InGaZnO4 (amorphous, quench rate = 3 K/ps), Ga atom (bonded to 5 O; 3.64 Å from the defect) at an O vacancy (charge +2; the missing O was bonded to 2 In, 1 Ga and 1 Zn; nearest metals In at 2.3 Å, Zn at 2.4 Å, In at 2.4 Å, Ga at 2.7 Å and Zn at 3.2 Å); r²SCAN (remark: such values missed their lab check; a learned potential made the glass; the sign means little, as η is near 1); ⁷¹Ga quadrupole coupling constant (C_Q): -11.1 MHz; ηQ: 0.97